{"compound": "Ir(111): cyclo[CCH(O)CH2CH2CCHCH2CH2]* → cyclo[CCH(O)CH2CH2CCHCH2CH]* + H*", "method": "r2SCAN+rVV10//rev-vdW-DF2", "remark": "the same calculation in rev-vdW-DF2 missed its lab check", "activation barrier from the adsorbed reactant [eV]": 0.15}